When orthorhombic Ti2Co3NiAl10 in Amm2 (-1.6% [010] uniaxial strain) is calculated with EAM (force field) (remark: doubtful: it relaxed to a cell whose proportions differ from the given one's by over 8%), the volume is 15.3 Å³ per atom. We ran WC on orthorhombic Cs3H2F in Cmmm and found that its volume is 28.5 Å³ per atom.